isolated In adatom on Rh(111) at an A step (square microfacet) / transition-state theory on PBEsol (remark: the same calculation in r2SCAN+rVV10 missed its lab check on barriers) / per-path rate constant for interlayer hopping down the step at 25 °C: 7.4e+06 s⁻¹ / per-path rate constant for interlayer hopping down the step at 100 °C: 8.1e+07 s⁻¹ / per-path rate constant for interlayer hopping down the step at 250 °C: 1.2e+09 s⁻¹ / per-path rate constant for interlayer hopping down the step at 400 °C: 5.6e+09 s⁻¹